DFT results

RuHCl6 (C2/m), at 2 GPa by SCAN → magnetic moment 0.00 Bohr magnetons per atom
orthorhombic BeZn4SeTe4 (Imm2, No. 44), +1.5% (001) biaxial strain, out-of-plane dimension fixed by r2SCAN meta-GGA (remark: without LO-TO splitting) → ω_max(Γ) 427 cm-1
rhombohedral Zr4CN3 (R-3m, No. 166), pressurized to 6 GPa by r²SCAN+SOC → average volume per atom 12.0 Å³ per atom
SrAuCuSi2 (I-4m2), +1.6% uniaxial strain along [001] by MS0 → average volume per atom 18.4 Å³ per atom
rhombohedral Rb2ScInBr6 (rubidium scandium indium bromide) (R-3, No. 148) by optPBE-vdW (remark: doubtful) → mh* (harmonic average over directions) 0.988 m_e
orthorhombic BaAu2SiSe4 (I222, No. 23) by PET-MAD-S 1.6 (machine-learned potential) (remark: without LO-TO splitting) → ω_max(Γ) 400 cm-1
rhombohedral AuSiAs (R3m, No. 160) by r2SCAN meta-GGA → E_f -0.11 eV atom⁻¹
La2SiO5 (I41/amd) by HISS+SOC → theoretical energy gap 4.44 eV [experimental value: La2SiO5 (P21/c): optical gap 4.94 eV (undoped, indirect-allowed Tauc plot, diffuse reflectance)]
rhombohedral Mg2PH (R-3m, No. 166) by r2SCAN meta-GGA → a 3.998 Å, c-axis lattice parameter 17.58 Å, density 1.650 g/cm^3, mean nearest-neighbour distance 1.990 Å
tetragonal Mg-Sc-Ni compound Mg2Sc2Ni (I4/mmm, No. 139), (001) plane strained biaxially by -2% by rSCAN → DOS within ~0.2 eV of EF 0.525 states/eV per atom
orthorhombic ordered BaPdTe0.75Se0.25 (Imm2, No. 44), (010) plane strained biaxially by +1% by PET-OMat-S (machine-learned potential) → strain-induced change in total energy 2.227 meV/atom, avg. in-plane stress (+ = tension) 1.211 GPa
rhombohedral TlSbF6 (R-3m, No. 166), sheared by +3% between the [1-100] and [11-20] axes by HSE06 hybrid DFT → theoretical smallest direct gap 5.780 eV